Calculated properties

Task: estimate the r²SCAN, with independent particles result for intermetallic La<sub>4</sub>Mg<sub>3</sub>Sn in R-3m, #166.
Answer: film's extinction coefficient k at 193 nm 1.96, film's refractive index n at 193 nm 0.85 and thickness for an optical density of 3 at 193 nm 58 nm